Simulation summary

r²SCAN run on interstitial N at the coincidence interface of tetragonal WSi2(110) with N-terminated TiN(111), most stable interstitial site, one solute atom per 0.71 nm², matched at 4:9 surface cells, rotated by 0.2°, TiN strained by 1.2% and 0.4% (remark: not checked against measurements; an idealized interface, with no sites tried inside the TiN) finished: segregation energy relative to an interstitial site in bulk WSi2 (negative = favourable) = -3.75 eV
r²SCAN run on interstitial O segregated to the (103)[010] STGB of C11b-structured WSi2, area per solute atom of 1.00 nm² (remark: not checked against measurements) finished: energy of the solute at its most stable segregation site minus that at an interstitial site in bulk WSi2 = -1.55 eV
r²SCAN run on interstitial oxygen atom at the commensurate interface between tetragonal WSi2(110) and the Ta-terminated (0001) surface of WC-type TaN, lowest-energy interstitial position, area per solute 0.71 nm², commensurate at 4:9 surface cells, twist angle of 0.2°, in-plane strains of 3.1% and 2.3% in TaN (remark: not checked against measurements; an idealized interface, with no sites tried inside the TaN) finished: segregation energy relative to an interstitial site in bulk WSi2 (negative = favourable) = -4.51 eV
RPBE run on interstitial N at the coincidence interface of tetragonal WSi2(110) with Si-terminated 3C-SiC(111), one solute atom per 0.71 nm², matched at 4:9 surface cells, rotated by 0.2°, SiC strained by -1.7% and -2.5% (remark: not checked against measurements; an idealized interface, with no sites tried inside the SiC) finished: energy of the solute at its most stable segregation site minus that at an interstitial site in bulk WSi2 = -3.63 eV